Cd₂SeSO₈ (C2/m), m/n superlattice, m = 2, n = 2 by DFT-PBE -> E_f -1.11 eV atom⁻¹
In2SeS, sheet, two layers, parallel, S over a hollow by PET-OMAD-S+D3(BJ) (machine-learned potential) -> bilayer E_bind per unit area 0.464 J m-2
Sn2Ge2SSeTe2 (Pm), 2 + 2 superlattice by rev-vdW-DF2 (remark: doubtful: the gap is so narrow that the bands may be inverted) -> hole conductivity effective mass (directional harmonic mean) 0.204 m0
GaAlIn₂Sb₂As₂ (Pm), m/n superlattice, m = 1, n = 1 by PET-OMAD-S (machine-learned potential) -> volume 28.5 Å3/atom
ZrHfS₂Te₂ (Pm) by DFT (LDA) -> E_f -1.38 eV atom⁻¹
AlGaN₂ (P3m1) by HSE06@PBE -> calculated E_gap 4.22 eV
Al₂AsP (P4/mmm), m/n superlattice, m = 1, n = 1 by GFN1-xTB (tight binding) -> K_0 89 GPa
Zn₃CdSe₂Te₂ (P3m1) by DFT (LDA) -> K_0 57 GPa
CdCl₂, 2D form, bilayer, parallel stacking, Cl above subsurface Cl by DFT (LDA) -> EA 4.69 eV
InS, 2D form, two stacked monolayers, same orientation, sulfur over hollow sites by PBE+D3(BJ) -> E_vac − E_VBM 6.11 eV
AlGaIn₂O₆ (R3) by DFT-r2SCAN -> calculated E_gap 2.61 eV
FeSeS (P2/m), m/n superlattice, m = 1, n = 1 by GW (G0W0@PBE) -> calculated E_gap 0.45 eV